Within r2SCAN, Ba2AuIn3Ga4 (space group P-4m2) is found to have an electrons per atom (filled shells, Ba 5p) of 5.9, a band centre from the Fermi level (filled shells, Ba 5p) of -13.78 eV, an electrons per atom (filled shells, Au 5d) of 9.7, a band centre from the Fermi level (filled shells, Au 5d) of -4.49 eV, an electrons per atom (filled shells, In 5s) of 1.1 and a band centre from the Fermi level (filled shells, In 5s) of -5.88 eV.
Within r2SCAN, TiMnRhIr (space group F-43m) is found to have an electrons per atom (filled shells, Ir 5d) of 8.1 and a band centre from the Fermi level (filled shells, Ir 5d) of -3.55 eV.
NiMn2SnO6 (space group P1) was studied in r2SCAN+U, where its electrons per atom (filled shells, Ni 3d) equals 8.2, its band centre from the valence band top (filled shells, Ni 3d) equals -3.53 eV, its electrons per atom (filled shells, Mn 3d) equals 4.9, its band centre from the valence band top (filled shells, Mn 3d) equals -4.13 eV, its electrons per atom (filled shells, Sn 5s) equals 0.6 and its band centre from the valence band top (filled shells, Sn 5s) equals -7.71 eV.
Within r2SCAN, LaNiRhSnP (space group P4/nmm) is found to have a unscreened plasma energy of free electrons of 3.53 eV, a lowest plasmon of 15.39 eV, a sunlight absorbed by an opaque piece of 49 %, a daylight through a 10 nm film of 27 %, a width of hyperbolic range of 0.00 eV and a mean interband ε2 from 800 to 2500 nm of 23.
CsCo2P2 (space group I4/mmm) was studied in r2SCAN, where its electrons per atom (filled shells, Cs 5p) equals 5.9, its band centre from the Fermi level (filled shells, Cs 5p) equals -9.94 eV, its electrons per atom (filled shells, Co 3d) equals 8.0, its band centre from the Fermi level (filled shells, Co 3d) equals -2.59 eV, its electrons per atom (filled shells, P 3p) equals 3.8 and its band centre from the Fermi level (filled shells, P 3p) equals -4.20 eV.
Na4AgAt5 (space group R-3m) was studied in r2SCAN+rVV10, where its electron mass (in the ab plane) equals 0.19 m_e and its electron mass (along c) equals 0.26 m_e.
HgSO4·3H2O (space group Cc) was studied in r2SCAN+rVV10, where its mean Bader basin volume (Hg) equals 19.4 Å³, its mean Bader basin volume (H) equals 1.6 Å³, its mean Bader basin volume (S) equals 3.6 Å³ and its mean Bader basin volume (O) equals 16.4 Å³.
Within r2SCAN, Li3Zn2 (space group R-3m) is found to have a daylight through a 10 nm film of 48 %, a width of hyperbolic range of 0.00 eV and a mean interband ε2 from 800 to 2500 nm of 26.
Sn-119 Mossbauer data on BiSn4S7 (space group Cm) was studied in r2SCAN+rVV10, where its mean isomer shift against CaSnO3 or SnO2 equals 2.75 mm/s.
Within r2SCAN, Zr2Pd3Au2 (space group C2/m) is found to have an elastic constant (C44) of 84.2 GPa, an elastic constant (C55) of 63.8 GPa, an elastic constant (C66) of 86.6 GPa, an elastic constant (C15) of -13.0 GPa, an elastic constant (C25) of 5.2 GPa and an elastic constant (C35) of -3.8 GPa.
Within r2SCAN, TiPN3 (space group P-1) is found to have an electron density of states mass of 1.5 m_e, an effective density of conduction states at 300 K of 4.5e+19 per cm³, a distance to the next conduction band of 0.27 eV, a hole mass of 1.3 m_e, a hole density of states mass of 4.2 m_e and an effective density of valence states at 300 K of 2.2e+20 per cm³.
Within r2SCAN, Nb3Te (space group Pm-3n) is found to have an interband ε2 (3 eV) of 27 and an interband ε2 (5 eV) of 7.5.